Simulation summary

NbHfPt2Se8 (space group #12) was studied in r²SCAN+rVV10, where its formation energy equals -0.8 eV/atom.

Within r²SCAN+D3(BJ)-ATM, Ag2GeO3 (space group #44) (remark: doubtful: it includes the strain energy of another functional's geometry) is found to have a formation energy of -0.9 eV/atom.

Pb5C2Ge3 (space group R3m) was studied in DFT-r2SCAN, where its formation energy equals 0.8 eV/atom.

Cr2Ta2C3 (space group C2/m) was studied in DFT-HSE06, where its formation energy equals -0.2 eV/atom.